| Formula | System | Theory | Length of the shortest adsorbate-to-surface Sn-Co bond [Å] |
|---|---|---|---|
| adsorbed SnCl4 on bare Co(0001) | coverage 1.19 per nm², reacted: split into Sn (on Co) and 4 × Cl (on Co), 4 Sn-Cl bonds opened | vdW-DF2 | 2.62 |